r2SCAN+rVV10 gives Mo3S12W (Cm, #8) a photon energy at which the absorption coefficient reaches 10 μm⁻¹ of 1.494 eV, a reflectivity R(λ = 589 nm) of 40.22 %, an index of refraction at 589 nm of 3.879, an Im(ñ) at 589 nm of 1.466, an index of refraction at 193 nm of 1.345 and an Im(ñ) at 193 nm of 1.564. HSE gives AsO8VY2 (I-4, #82) a photon energy at which the absorption coefficient reaches 10 μm⁻¹ of 4.787 eV, a reflectivity R(λ = 589 nm) of 11.88 %, an index of refraction at 589 nm of 2.052, an Im(ñ) at 589 nm of 0.000, an index of refraction at 193 nm of 2.250 and an Im(ñ) at 193 nm of 0.566. BEEF-vdW predicts that Cd3O8Si2Sn (C2/m, #12) has a photon energy at which the absorption coefficient reaches 10 μm⁻¹ of 2.119 eV, a reflectivity R(λ = 589 nm) of 22.84 %, an index of refraction at 589 nm of 2.761, an Im(ñ) at 589 nm of 0.409, an index of refraction at 193 nm of 1.914 and an Im(ñ) at 193 nm of 0.740. GW (G0W0 from r2SCAN) gives AsS3Sc3 (Cm, #8) a photon energy at which the absorption coefficient reaches 10 μm⁻¹ of 3.556 eV, a reflectivity R(λ = 589 nm) of 16.33 %, an index of refraction at 589 nm of 2.356, an Im(ñ) at 589 nm of 0.000, an index of refraction at 193 nm of 1.869 and an Im(ñ) at 193 nm of 1.929. r2SCAN+D3(BJ) predicts that CS2 (carbon bisulfide) (Cmce, #64) has a photon energy at which the absorption coefficient reaches 10 μm⁻¹ of 3.387 eV, a reflectivity R(λ = 589 nm) of 16.90 %, an index of refraction at 589 nm of 2.396, an Im(ñ) at 589 nm of 0.000, an index of refraction at 193 nm of 1.242 and an Im(ñ) at 193 nm of 0.048. HSE gives Br3Cl4Cs4ISn2 (Amm2, #38) (remark: doubtful: the k-mesh, or the interpolation on it, may be too coarse) a photon energy at which the absorption coefficient reaches 10 μm⁻¹ of 2.443 eV, a reflectivity R(λ = 589 nm) of 14.49 %, an index of refraction at 589 nm of 2.229 and an Im(ñ) at 589 nm of 0.017. HSE predicts that Ba2GeO6Ti (P4/mmm, #123) (constrained to the Ba2ZrGeO6 lattice) has a photon energy at which the absorption coefficient reaches 10 μm⁻¹ of 4.040 eV, a reflectivity R(λ = 589 nm) of 14.50 %, an index of refraction at 589 nm of 2.230, an Im(ñ) at 589 nm of 0.000, an index of refraction at 193 nm of 1.818 and an Im(ñ) at 193 nm of 0.643. GGA-PBEsol predicts that Ca2Ga2O5 (Ima2, #46) (+1.2% uniaxial strain parallel to [010]) has a photon energy at which the absorption coefficient reaches 10 μm⁻¹ of 4.299 eV, a reflectivity R(λ = 589 nm) of 12.34 %, an index of refraction at 589 nm of 2.083, an Im(ñ) at 589 nm of 0.000, an index of refraction at 193 nm of 2.433 and an Im(ñ) at 193 nm of 0.784.